{"compound": "Sc2PBi", "space_group": "R-3m", "method": "r2SCAN", "volume [Å³ per atom]": 22.6}
{"compound": "AlV8", "space_group": "I4/mmm", "method": "MACE-MPA-0 (machine-learned potential)", "remark": "without LO-TO splitting", "top optical phonon [cm⁻¹]": 310}
{"compound": "CoHfSi2(001) surface", "space_group": "Cmcm", "system": "3.9 Å thick", "method": "HSE06", "remark": "doubtful", "density of states within about 0.2 eV of the Fermi level [states/eV per atom]": 0.517}
{"compound": "Ga2In6P3As5", "space_group": "P1", "system": "neutral P vacancy (V_P) (next to 2 Ga and 2 In), 32-atom simulation cell", "method": "optB88-vdW", "theoretical gap between filled and empty levels [eV]": 0.000}